Simulation summary

In the lab, unstrained VN (B1 rock-salt, Fm-3m) shows a density of 6.04 g/cm³ (directly measured, not X-ray). With DFT (PBEsol), we obtain for WC-type VN [P-6m2] (+2% uniaxial strain along [1-100]) a lattice parameter a of 2.750 Å, a unit cell dimension c of 2.617 Å, a mass density of 6.374 g/cc, an average nearest-neighbor distance ⟨dNN⟩ of 2.044 Å, a distance from vanadium to the closest atom in its first coordination shell of 2.044 Å and a longest V bond length in the first coordination shell of 2.061 Å.